First-principles data

* orthorhombic CsCu$_{5}$S$_{3}$: r2SCAN electron effective mass 0.64 m_e
* Tl2CuF8 (space group C2/m): r2SCAN electron effective mass 0.43 m_e
* CdTl$_{2}$SnPo$_{4}$ (space group #121): r²SCAN+rVV10 electron effective mass 0.15 m_e
* barium scandium arsenide (Ba$_{3}$ScAs$_{3}$) (space group #14): r²SCAN+rVV10 electron effective mass 1.40 m_e
* Cu$_{2}$O (cuprous oxide) (space group #227): r2SCAN electron effective mass 1.10 m_e [measured: Cu2O (Pn-3m): electron mass = 1 m_e]
* thallium silver plutonium sulfide (TlAgPuS$_{3}$) (space group #63): r2SCAN electron effective mass 6.80 m_e
* GdDyCu$_{2}$O$_{2}$Se$_{2}$ (space group #99): r2SCAN electron effective mass 0.29 m_e
* AuTeI (space group #14): r²SCAN+rVV10 electron effective mass 0.69 m_e
* K$_{2}$SnSbH (space group #11): r²SCAN+rVV10 electron effective mass 0.20 m_e
* LaI2Cl (space group Cmcm): r²SCAN+rVV10 electron effective mass 2.70 m_e
* C2H2Cu3I2N3 (space group P2/c): r²SCAN+rVV10 electron effective mass 2.30 m_e
* Cd(HF)(AsF$_{6}$)$_{2}$ (space group #14): r2SCAN electron effective mass 0.74 m_e